Computed values

rev-vdW-DF2//r2SCAN+rVV10 predicts that the ligand transfer F* + AlCl(CH3)2 → CH3* + AlFCl(CH3), which hands CH3 to a top Al atom (originally bonded to 5 F) on α-AlF3(11-20) (1.39 nm² cell) (remark: not checked against measurements) has a lowest bound-state energy found, referenced to the separated reactants of -2.74 eV and a ΔE_rxn from the most strongly bound state found to the separated products of 2.56 eV.